[r²SCAN + spin-orbit coupling + Boltzmann transport with a constant mean free path] ScPdSn (P-62c), r2SCAN lattice parameters and atomic positions (remark: not checked against measurements): relative resistivity change in a transverse magnetic field (orbital effect, averaged over three axes, B times mean free path of 100 T nm) = 2.9 %, relative resistivity change in a transverse magnetic field (orbital effect, averaged over three axes, B times mean free path of 1000 T nm) = 68 %, orbital Δρ∥/ρ0 averaged over three axes at Bℓ = 100 T·nm = 0.87 %, orbital Δρ∥/ρ0 averaged over three axes at Bℓ = 1000 T·nm = 16 %
[r²SCAN-D4//ωB97X-D3(BJ)] the gas-phase dissociative electron attachment e⁻ + SnH3Br → SnH3⁻ + Br (remark: not checked against measurements): thermochemical threshold at 0 K = 1.54 eV
[ωB97X-D3(BJ)] gaseous TiCl2(OMe)2⁺, doublet, cation of: dichlorodimethoxotitanium: q_Hirshfeld(Ti) = 0.62 e, Hirshfeld net atomic charge on each chlorine = -0.06 e, q_min (Hirshfeld, one OMe ligand) = 0.08 e, highest sum of Hirshfeld atomic charges within one methoxide ligand = 0.40 e, integrated spin density on the Ti atom (Hirshfeld partitioning) = -0.01, per-atom Cl Hirshfeld spin population = 0.00
[HSE06 on r²SCAN geometries] amorphous InGaZnO4 of low density (5.53 g/cm³), O atom (bonded to 3 In and 1 Zn; 2.88 Å from the defect) at an O vacancy holding one H (charge -1; as H on metal; the missing O was bonded to 3 In and 1 Ga; nearest metals Ga at 2.0 Å, In at 2.2 Å, In at 2.3 Å, In at 2.7 Å and In at 3.0 Å) (remark: such values missed their lab check; a learned potential made the glass; metals trap two of the electrons, and in HSE06 such forms are almost never as stable as charge +1): ¹⁷O C_Q = 1.58 MHz
[r²SCAN+rVV10] amorphous SiO2, reaction Si-O + H2O → Si-OH + H-O of one molecule with one Si-O bond, at one 1.61 Å bond picked for a low transition state, with the attacked Si bonded to 4 O, and the leaving O to 2 Si at an angle of 132° to the bond (remark: this method missed its lab check on reaction energies; a learned potential made the glass): reaction energy relative to the gas-phase molecule and the pristine glass (negative = exothermic) = -0.49 eV
[RPBE//rev-vdW-DF2] adsorbed layer of CN on Si-terminated Mo5Si3(110), 1.01 nm² of surface per periodic cell (remark: not checked against measurements): E_f/adsorbate (mean) at 1.0 per nm², gas references CH4, NH3 and H2 = 2.40 eV, E_f/adsorbate (mean) at 3.0 per nm², gas references CH4, NH3 and H2 = 2.49 eV, E_f/adsorbate (mean) at 5.0 per nm², gas references CH4, NH3 and H2 = 2.76 eV, E_f/adsorbate (mean) at 6.0 per nm², gas references CH4, NH3 and H2 = 2.87 eV, E_f/adsorbate (mean) at 7.0 per nm², gas references CH4, NH3 and H2 = 2.96 eV
[r²SCAN+rVV10//rev-vdW-DF2] reaction Mo(N(CH3)2)2* + H* → Mo(N(CH3)2)* + HN(CH3)2* on Si-terminated tetragonal MoSi2(112) (remark: the same calculation in rev-vdW-DF2 missed its lab check): activation barrier with respect to the separately adsorbed reactants = 1.85 eV
[PBEsol on rescaled r²SCAN geometries] RuSi (Pm-3m), B trapped at a vacancy of Ru, B next to 2 Si and 4 Ru, host Si displaced off the lattice sites, including the vacancy's formation, B taken from B2H6 with release of H2, removed Ru referred to the pure element (remark: not checked against measurements): dissolution energy neglecting zero-point vibrations = 4.07 eV, solution energy including r2SCAN zero-point energy = 3.76 eV
[r²SCAN + T-matrix and Boltzmann transport] beta-Si3N4, point defect H_N, H relaxed away from the 2c N site (site on the triad axis), neutral charge state, 1E20 defects/cc, mean over directions (remark: this method missed its lab check; this method makes the pure crystal's conductivity far too high; a defect's relative effect may be much too large; rough, as an atom is too loosely held to be harmonic): loss of lattice thermal conductivity (LTC) at 300 K = 63 %
[transition-state theory on r²SCAN+rVV10] bare copper(111), bis(ethylcyclopentadienyl)ruthenium adsorbed on a full inhibitor layer of butylphosphonic acid (bound by BuPO3H2 → PC4H10O3* + ½ H2; 5.4 per nm²), cell footprint 1.48 nm² (remark: not checked against measurements; with estimated vibrations): 150 °C rate constant for desorption as the intact molecule, as log10(k/s⁻¹) = 12.4
[rev-vdW-DF2] surface reaction Mo(NH3)F5(ads) → Mo(NH3)F4(ads) + F(ads) on the Mo/N-terminated (001) plane of β-Mo2N (remark: this method missed its lab check): forward barrier Ea,fwd, referenced to the adsorbed reactant = 0.23 eV
[r²SCAN+rVV10] freestanding anatase (I41/amd) TiO2 (112) slab with 6 cation layers, O → 2 F substitution, 1 per 29 Å² on each side (remark: not checked against measurements): cation layer 1 effective coordination number (layers numbered from the surface, mean of top and bottom) = 4.9, cation layer 2 effective coordination number (layers numbered from the surface, mean of top and bottom) = 5.8, cation layer 3 effective coordination number (layers numbered from the surface, mean of top and bottom) = 5.9